| Compound | Case | Method | Remark | ¹⁴N isotropic hyperfine coupling constant [MHz] | Axial part b of the ¹⁴N hyperfine interaction (A∥ = a_iso + 2b) [MHz] | e²Qq/h (¹⁴N) [MHz] | η_EFG | Atomic spin population (Voronoi partitioning) [electrons] | Spin-up minus spin-down s occupation in the atom's PAW sphere [electrons] |
|---|---|---|---|---|---|---|---|---|---|
| wurtzite aluminium nitride | Ge_Al-Hᵢ pair, charge -1, spin 1/2, about Cs symmetry, nucleus: N with 3 Al at 1.84 Å, 2.3 Å from the atom with the most spin | hybrid DFT (HSE06) | this charge is never the stable one | 74.1 | 7.29 | 0.76 | 0.15 | 0.167 | 0.025 |